Simulation summary

Formula  Space group  Case  Functional  Remark  Result
wurtzite GaN  -  complex formed by a phosphorus dopant on a nitrogen site and a beryllium dopant on a gallium site  r²SCAN  Be_Ga–P_N can rearrange into a lower defect  energy of the lowest-lying structure found with net charge -1 and pair distance 3.23 Å, referenced to the closest pair 0.52 eV; energy of the lowest-lying structure found with net charge -1 and pair distance 3.73 Å, referenced to the closest pair 0.40 eV; energy of the lowest-lying structure found with net charge -1 and pair distance 3.74 Å, referenced to the closest pair 0.37 eV; energy of the lowest-lying structure found with net charge -1 and pair distance 4.54 Å, referenced to the closest pair 0.27 eV
c-Si  -  complex formed by antimony at a substitutional site and aluminum at a substitutional site  r²SCAN  -  energy of the lowest-lying structure found with net charge 0 and pair distance 3.85 Å, referenced to the closest pair 0.33 eV; energy of the lowest-lying structure found with net charge 0 and pair distance 4.52 Å, referenced to the closest pair 0.35 eV; energy of the lowest-lying structure found with net charge 0 and pair distance 5.45 Å, referenced to the closest pair 0.40 eV
4H-SiC  -  complex formed by a scandium dopant on a silicon site and a germanium dopant on a silicon site  r²SCAN  -  energy of the lowest-lying structure found with net charge -1 and pair distance 4.36 Å, referenced to the closest pair -0.08 eV
baddeleyite-type HfO2  -  complex formed by a tin dopant on a hafnium site and an indium dopant on a hafnium site  r²SCAN  -  energy of the lowest-lying structure found with net charge -1 and pair distance 4.54 Å, referenced to the closest pair 0.06 eV
monoclinic ZrO2  P21/c  Al on Zr's site next to C on O's site  r²SCAN  -  energy of the lowest-lying structure found with net charge -3 and pair distance 4.63 Å, referenced to the closest pair -0.26 eV; energy of the lowest-lying structure found with net charge -3 and pair distance 4.94 Å, referenced to the closest pair -0.19 eV
wurtzite ZnO  -  complex formed by a sodium dopant on a zinc site and a gallium dopant on a zinc site  r²SCAN  -  energy of the lowest-lying structure found with net charge 0 and pair distance 4.56 Å, referenced to the closest pair 0.19 eV
wurtzite AlN  P63mc  Ca on Al's site next to Ca on Al's site  r²SCAN  -  energy of the lowest-lying structure found with net charge -2 and pair distance 4.37 Å, referenced to the closest pair -0.34 eV
beta-Ga2O3  No. 12  complex formed by a sulfur dopant on an oxygen site and a germanium dopant on a gallium site  r²SCAN  -  energy of the lowest-lying structure found with net charge +1 and pair distance 3.3 Å, referenced to the closest pair -0.12 eV; energy of the lowest-lying structure found with net charge +1 and pair distance 3.55 Å, referenced to the closest pair -0.08 eV; energy of the lowest-lying structure found with net charge +1 and pair distance 4.29 Å, referenced to the closest pair -0.18 eV; energy of the lowest-lying structure found with net charge +1 and pair distance 4.49 Å, referenced to the closest pair -0.11 eV